DFT results

HSE06 hybrid DFT gives Se-site N in BiSiSe₃ (R3̄) a transition level above valence band (0/-1) of 0.02 eV and a transition level below conduction band (0/-1) of 1.28 eV.
r2SCAN with HSE06 band edges gives N-site S in Rb₂Pt(CN)₄ (Imma) (on the 8g position, fractional coordinates 0.25, 0.53, 0.25) a transition level above valence band (+1/0) of 2.01 eV and a transition level below conduction band (+1/0) of 1.48 eV.
HSE06 hybrid DFT gives a defect pair of Si-site vanadium and Si-site Be in 4H-SiC a transition level above valence band (0/-1) of 0.57 eV, a transition level below conduction band (0/-1) of 2.57 eV, a transition level above valence band (-1/-2) of 1.99 eV and a transition level below conduction band (-1/-2) of 1.15 eV.
PBE0 gives a defect pair of Hf-site Lu and O-site F in monoclinic HfO₂ (remark: at or just beyond a band edge in HSE06) a transition level above valence band (-1/-2) of 6.20 eV and a transition level below conduction band (-1/-2) of 0.25 eV.